Within DFT-HSE06, U₂ClF₆ (No. 12) is found to have a calculated least direct gap of 0.26 eV.